First-principles data

polar Pca2₁ ZrO2 containing Er on 6.25% of cation sites together with compensating O-site vacancies on 1.56% of O sites, stress-free, one quasi-random Zr30Er2O63 cell, uniform polarization reversal through the tetragonal structure / PBEsol (remark: not checked against measurements) / ferroelectric switching barrier: 30.1 meV per formula unit / E_reversed − E_initial (dopants fixed in place): 11.5 meV per formula unit / ½ΔP on switching, c-axis component: 49.1 μC cm⁻²
Ga-substituted wurtzite Al0.67Sc0.33N (8.33% cation-site substitution), stress-free, one quasi-random Al28Sc16Ga4N48 cell, uniform polarization reversal through the layered hexagonal structure / r2SCAN+rVV10 (remark: not checked against measurements) / ferroelectric switching barrier: 97.6 meV per formula unit / E_reversed − E_initial (dopants fixed in place): 2.0 meV per formula unit
polar orthorhombic (Pca21) HfO2 with Gd on 12.5% of the cation sites and Nb on 12.5% of the cation sites, stress-free, one quasi-random Hf24Gd4Nb4O64 cell, lowest unconstrained path found for polarization reversal in 32 formula units / LDA (remark: not checked against measurements) / ferroelectric switching barrier: 30.0 meV per formula unit
Ti-substituted Pca2₁ Hf0.5Zr0.5O2, 9.38% of cation sites, stress-free, one quasi-random Zr15Hf14Ti3O64 cell, uniform polarization reversal through the tetragonal structure / LDA (remark: not checked against measurements) / ferroelectric switching barrier: 53.0 meV per formula unit / E_reversed − E_initial (dopants fixed in place): 3.3 meV per formula unit / ½ΔP on switching, c-axis component: 56.9 μC cm⁻²
Gd-substituted wurtzite AlN (33.3% cation-site substitution), (0001) film at +2% biaxial strain, one quasi-random Al32Gd16N48 cell, uniform polarization reversal through the layered hexagonal structure / r2SCAN (remark: not checked against measurements) / ferroelectric switching barrier: 278.4 meV per formula unit / E_reversed − E_initial (dopants fixed in place): 1.3 meV per formula unit
Ti-substituted Pca2₁ ZrO2, 6.25% of cation sites, (111) film at 0% biaxial strain, one quasi-random Zr30Ti2O64 cell, uniform polarization reversal with oxygen crossing the cation planes, through Pbcm / r2SCAN (remark: not checked against measurements) / ferroelectric switching barrier: 134.9 meV per formula unit / E_reversed − E_initial (dopants fixed in place): 0.1 meV per formula unit / ½ΔP on switching, c-axis component: 71.1 μC cm⁻²
Ge-substituted Pca2₁ Hf0.5Zr0.5O2, 6.25% of cation sites, (001) film at -2% biaxial strain, one quasi-random Hf15Zr15Ge2O64 cell, lowest unconstrained path found for polarization reversal in 32 formula units / r2SCAN (remark: not checked against measurements) / ferroelectric switching barrier: 19.3 meV per formula unit
polar orthorhombic (Pca21) ZrO2 with Sc on 6.25% of the cation sites and compensating vacancies on 1.56% of the O sites, (111) film at +3% biaxial strain, one quasi-random Zr30Sc2O63 cell, uniform polarization reversal through the tetragonal structure / r2SCAN (remark: not checked against measurements; the polar phase is strongly distorted; probably an upper bound; the tetragonal structure is distorted) / ferroelectric switching barrier: 15.7 meV per formula unit
wurtzite GaN with Sc on 50% of the cation sites, (0001) film at -3% biaxial strain, one quasi-random Ga24Sc24N48 cell, uniform polarization reversal through the layered hexagonal structure / LDA (remark: not checked against measurements) / ferroelectric switching barrier: 336.1 meV per formula unit / E_reversed − E_initial (dopants fixed in place): 0.7 meV per formula unit
Y-doped polar orthorhombic (Pca2_1) Hf0.5Zr0.5O2 with Y on 6.25% of cation sites, compensating vacancies on 1.56% and uncompensated vacancies on 3.12% of the O sites, stress-free, one quasi-random Hf15Zr15Y2O61 cell, uniform polarization reversal with oxygen crossing the cation planes, through Pbcm / LDA (remark: not checked against measurements) / ferroelectric switching barrier: 135.3 meV per formula unit / E_reversed − E_initial (dopants fixed in place): 15.8 meV per formula unit / ½ΔP on switching, c-axis component: 65.9 μC cm⁻²
polar Pca2₁ HfO2 containing Y on 12.5% of cation sites together with compensating O-site vacancies on 3.12% of O sites, stress-free, one quasi-random Hf28Y4O62 cell, uniform polarization reversal through the tetragonal structure / r2SCAN (remark: not checked against measurements) / ferroelectric switching barrier: 41.3 meV per formula unit / E_reversed − E_initial (dopants fixed in place): 35.5 meV per formula unit
Ga-substituted wurtzite Al0.75Sc0.25N (8.33% cation-site substitution), (0001) film at +1% biaxial strain, one quasi-random Al32Sc12Ga4N48 cell, lowest unconstrained path found for polarization reversal in 48 formula units / r2SCAN+rVV10 (remark: not checked against measurements) / ferroelectric switching barrier: 71.0 meV per formula unit